DFT results

r2SCAN+D3(BJ) gives C₄N₅Se₃ (space group P-1) ((001)-plane biaxial strain: +2%) a cell parameter a of 4.360 Å, a b of 8.753 Å, a c-axis length of 10.03 Å, a ρ of 3.277 g/cm³, a mean NN distance of 1.476 Å and a shortest C nearest-neighbour distance of 1.317 Å.